Formula & Method & Hirshfeld charge of Ru in the first product [e] & Distance between the newly bonded C and F atoms in the second product [Å] & Mayer bond index for the C-F bond formed in the second product & Partial atomic charge of carbon in the second product (Hirshfeld method) [e] \\
\hline
gas-phase abstraction reaction of RuF5 with CH3 to give RuF4 and CH3F & ωB97X-D3(BJ) & 0.99 & 1.39 & 0.86 & -0.01 \\